Calculated properties

With DFT-PBEsol, we obtain for Ti₂Co₂NiSi₄ [P3m1] (-1.5% biaxial strain parallel to (11-20)) a relative change in the (11-20) interplanar spacing of 1.688 %. With DFT-PBE, we obtain for SnZr₂CGe₂ [I-4m2] (-4.5% biaxial strain parallel to (001), zero out-of-plane strain) an electronic DOS in a window of about ±0.2 eV centered on the Fermi energy of 0.407 states/eV per atom, a strain energy per atom of 55.24 meV atom⁻¹ and a ⟨σ∥⟩ (tension positive) of -8.872 GPa. Calculations on PdNi [R-3m] (+1.5% biaxial strain parallel to (0001)) with MEAM (force field) yield an atomic volume of 13 Å³ per atom. With AM05, we obtain for K3ScCl6 [Fm-3m] an atomic volume of 32 Å³ per atom.